[LDA on r²SCAN+rVV10 geometries] a free-standing (011) film of 8 cation layers cut from monoclinic (P21/c) Hf0.5Zr0.5O2, Hf and Zr in alternate planes, with 3 × (O added as a peroxide) on each face per 38 Å² cell (remark: not checked against measurements): γ_surf (mean of both faces, relative to the crystal and free O2 at 0 K) = 1.88 J/m^2, energy above the monoclinic bulk (space group P21/c), with O₂ referenced to the free molecule at 0 K = 552.2 meV per cation, reaction energy per O added to the bare film as a peroxide from O₂ (negative if favourable) = 0.098 eV, absolute vacuum-level difference between the two surfaces = 0.77 eV
[HSE06 on r²SCAN+rVV10 geometries] substrate-free ZrO₂ film with a thickness of 2 cation layers, cut parallel to the (010) plane of the polar Pca21 crystal, c as the polar axis, uptake of 2 H₂O per surface in a 27 Å² cell (remark: the same calculation in r2SCAN+rVV10 missed its lab check): γ_surf (mean of both faces, relative to the crystal and free H2O at 0 K) = -0.05 J/m^2
[LDA on rescaled PBEsol geometries] metallic rhodium (No. 225), (3 3 -1) surface plane, stepped surface with (110) terraces, unreconstructed (remark: not checked against measurements): γ_surf = 3.01 J/m^2
[r²SCAN on r²SCAN+rVV10 geometries] free-standing rutile (P42/mnm) GeO₂(001) slab with 10 cation layers, double-sided adsorption, 4 H₂O per side per (2×2) cell of 78 Å² (remark: the same calculation in r2SCAN+rVV10 missed its lab check): γ_surf (mean of both faces, relative to the crystal and free H2O at 0 K) = 0.52 J/m^2, adsorption energy per H₂O relative to the bare film (negative if favorable) = -2.161 eV
[GGA-PBEsol] titanium mononitride (No. 225), (113) surface plane, unreconstructed step vicinal to Ti-terminated (111), second-lowest-energy edge termination in PBEsol at midway chemical potentials, least-coordinated atom Ti with 3 neighbours, 0.33 excess N per step period relative to bulk and terraces (remark: not checked against measurements): γ_surf (chemical potentials midway between the pure elements' limits) = 2.95 J/m^2
[r²SCAN on r²SCAN+rVV10 geometries] substrate-free HfO₂ film 8 cation layers thick, cut parallel to the (100) plane of the tetragonal P42/nmc crystal, top and bottom surfaces each with 1 O swapped for as many NH per 37 Å², Miller indices of the 3.6 × 3.6 × 5.2 Å cell (remark: not checked against measurements; it may have no barrier to the lower form; only metastable): γ_surf (mean of both faces, relative to the crystal and free NH3 and H2O at 0 K) = 2.12 J/m^2, energy measured from bulk monoclinic (P21/c) and reservoirs of free NH₃ and H₂O at 0 K = 755.2 meV per cation
[LDA on rescaled PBEsol geometries] Ti (P63/mmc), (11-29) surface, unreconstructed, vicinal to (0001) (remark: not checked against measurements): γ_surf = 2.37 J/m^2 [lab value: Ti (Im-3m): mean surface energy 1.7 J/m² (high temperature, near melting point)]
[one-shot HSE06 on r²SCAN+rVV10 orbitals and geometries] free-standing rutile (P42/mnm) SnO₂(100) slab with 6 cation layers, 2×1 cell with per-face substitution 1 × (3 O ⟶ 2 N), 30 Å² cell area (remark: not checked against measurements): γ_surf (mean of both faces, relative to the crystal and free NH3 and H2O at 0 K) = 3.27 J/m^2, energy above bulk rutile (P42/mnm) plus free NH₃ and H₂O at 0 K = 1032.3 meV per cation, energy to replace 3 O of the bare film with 2 N, using NH₃ and producing H₂O (negative if favored) = 3.645 eV, IP − IP_bare (each from the bulk valence band edge and averaged over both faces) = -1.42 eV
[one-shot HSE06 on r²SCAN+rVV10 orbitals and geometries] 4-cation-layer free-standing (110) slab of α-PbO₂-structured TiO₂ (Pbcn), reference cell for hkl: 4.5 × 5.5 × 4.9 Å, adsorbate loading per face: 3 H₂O per 35 Å² (remark: the same calculation in r2SCAN+rVV10 missed its lab check): γ_surf (mean of both faces, relative to the crystal and free H2O at 0 K) = -0.29 J/m^2, adsorption energy per H₂O relative to the bare film (negative if favorable) = -0.938 eV
[PBEsol on r²SCAN+rVV10 geometries] free-standing (110) thin film of cubic zinc blende ZnO (space group F-43m), 10 cation layers thick, Miller indices referred to a 4.5 × 4.5 × 4.5 Å cell, 2×2 surface cell, 6 H₂O adsorbed per 58 Å² cell on each surface (remark: the same calculation in r2SCAN+rVV10 missed its lab check): γ_surf (mean of both faces, relative to the crystal and free H2O at 0 K) = -0.69 J/m^2, adsorption energy per H₂O relative to the bare film (negative if favorable) = -1.052 eV
[RPBE on rescaled PBEsol geometries] wolfram (No. 229), (322) surface plane, stepped surface with (211) terraces, unreconstructed (remark: not checked against measurements): γ_surf = 3.41 J/m^2 [lab value: W (Im-3m): mean surface energy 2.8 J/m² (solid-vapor surface)]
[LDA on r²SCAN+rVV10 geometries] a free-standing (10-10) film of 9 cation layers cut from α (corundum, R-3c) Ga2O3, indexed on a 5.0 × 5.0 × 13.4 Å cell, bare (remark: not checked against measurements): γ_surf (mean of both faces) = 1.88 J/m^2, ΔE vs. bulk β (C2/m) = 431.6 meV per cation, energy of the parent polymorph referenced to bulk β (C2/m) = -6.1 meV per cation, absolute vacuum-level difference between the two surfaces = 0.02 eV
[PBEsol on r²SCAN+rVV10 geometries] 10-cation-layer free-standing (110) slab of NaCl-type AlN (Fm-3m), double-sided adsorption, 2 HF per side per (2×2) cell of 46 Å² (remark: not checked against measurements): γ_surf (mean of both faces, relative to the crystal and free HF at 0 K) = 0.75 J/m^2, ΔE vs. bulk WZ (P63mc) + free HF at 0 K = 314.8 meV per cation, ΔE of the parent bulk phase versus wurtzite (P63mc) = 207.2 meV per cation, adsorption energy per HF relative to the bare film (negative if favorable) = -3.834 eV
[GGA-PBEsol] Ni (Fm-3m), (3 -1 1) surface, unreconstructed, vicinal to (100) (remark: not checked against measurements): γ_surf = 2.73 J/m^2